Simulation summary

Task: estimate the DFT (r2SCAN) result for V2W3Cr2 (R-3m).
Answer: ρλ figure of merit along the worst transport axis 13.7 ×10⁻¹⁶ Ω m² and spin polarization P of the electric current 25 %

Task: estimate the r²SCAN+U+rVV10 result for NiFe2Br6Cl2 (P-3, trigonal).
Answer: energy above the convex hull 98 meV per atom and mass density 3.68 g/cm^3

Q: What does hybrid DFT (HSE06) give for YRuF6 (R-3, rhombohedral)?
A: The largest absolute integrated magnetization in any Ru atomic sphere is 0.67 μ_B.

Task: estimate the r²SCAN+rVV10 result for BaCuScTe3 (Cmcm, orthorhombic).
Answer: Ba 5p PDOS per atom integrated over occupied states 6.0, centre of gravity of the occupied Ba 5p states with respect to the top of the valence band -13.89 eV, Cu 3d PDOS per atom integrated over occupied states 9.8, centre of gravity of the occupied Cu 3d states with respect to the top of the valence band -2.52 eV, Sc 3d PDOS per atom integrated over occupied states 1.7 and centre of gravity of the occupied Sc 3d states with respect to the top of the valence band -2.69 eV

Task: estimate the r²SCAN+rVV10 shifted to the HSE06 gap result for C20H25NO4 (P1).
Answer: direct absorption edge (α = 1 μm⁻¹) 3.88 eV, calculated offset of the absorption onset above the band gap 0.05 eV, direct absorption edge (α = 10 μm⁻¹) 3.88 eV, α_direct at λ = 589 nm 0.00 per μm and ideal solar cell efficiency for a 0.5 μm thick absorber with direct absorption only 0.1 %

Task: estimate the DFT (r2SCAN) result for CaAgAl4 (Cmcm, orthorhombic).
Answer: reflectivity for light of wavelength 450 nm 68 %, reflectivity for light of wavelength 550 nm 68 %, reflectivity for light of wavelength 633 nm 67 % and reflectivity for light of wavelength 650 nm 66 %

Task: estimate the DFT (r2SCAN) result for Hf3S4 (Cmmm, orthorhombic).
Answer: D(E_F) 0.40 per eV per atom

Q: What does DFT (r2SCAN) give for SrPt2In2 (C2/m)?
A: The ρλ figure of merit along the worst transport axis is 41.8 ×10⁻¹⁶ Ω m².

Q: What does DFT (r2SCAN) give for Cr2CAs (P63/mmc)?
A: The ω_p is 2.95 eV, the root-mean-square Fermi velocity is 3.06 ×10⁵ m/s, the ρλ is 18.4 ×10⁻¹⁶ Ω m², the minimum plasma energy ħω_p is 2.80 eV, the maximum plasma frequency is 3.03 eV and the ρλ along the most favorable axis is 18.2 ×10⁻¹⁶ Ω m².

Q: What does r²SCAN + spin-orbit coupling give for Ag2CdSiSe4 (I-42m)?
A: The valence-band spin splitting is 0.00 meV, the CB spin splitting is 0.00 meV and the SOC-induced spin-splitting parameter α (conduction band) is 0.11 eV Å.

Q: What does DFT (r2SCAN) give for Sc2Hf3Zr2 (C2/m, monoclinic)?
A: The elastic stiffness C44 is 44.8 GPa, the elastic stiffness C55 is 51.6 GPa, the elastic stiffness C66 is 56.5 GPa, the elastic stiffness C15 is 0.0 GPa, the elastic stiffness C25 is 2.6 GPa and the elastic stiffness C35 is 2.2 GPa.

Task: estimate the DFT (r2SCAN) result for Sc2AuSi3 (Fmmm, orthorhombic).
Answer: optical dielectric constant (real part, 633 nm) 6.8 and imaginary part of the dielectric constant at a wavelength of 633 nm 23